{"formula": "tetragonal RuPtGa₂", "sg": "P4/mmm", "xc": "r²SCAN", "free-carrier plasma frequency [eV]": 4.90, "rms electron group velocity at E_F [×10⁵ m/s]": 7.29, "interconnect figure of merit ρλ [×10⁻¹⁶ Ω m²]": 16.4, "smallest intraband plasma frequency [eV]": 4.80, "maximum plasma energy ħω_p [eV]": 5.09, "product of resistivity and electron mean free path along the most favourable axis [×10⁻¹⁶ Ω m²]": 15.8}
{"formula": "hexagonal ZrFe₆Ge₆", "sg": "P6/mmm", "xc": "r²SCAN", "electric field gradient V_zz at Zr [×10²¹ V/m²]": -3.37, "η of the EFG at Zr": 0.00, "abs(C_Q) for Zr [MHz]": 14.3, "highest Zr NQR frequency [MHz]": 4.30, "electric field gradient V_zz at Fe [×10²¹ V/m²]": -3.01, "η of the EFG at Fe": 0.88}